We ran B3LYP-D4/C-PCM on the intermediate in the aqueous cleavage of the Si-C bond of Si(OH)F2-CH3 (a cluster model of a low-k organosilicate) by water (helped by NH3) (3 further explicit waters, etchant at 1 mol/L, associative path; at this point: adduct) and found that its Si-C distance (bond to the leaving group) is 1.871 Å.